Calculated properties

Task: estimate the AM05 result for Li8Na4Hg3Pb (Pm-3m) (remark: doubtful: it includes the strain energy of another functional's geometry).
Answer: energy of mixing from Li2NaPb and Li2NaHg in the Fm-3m structure 7.325 meV/atom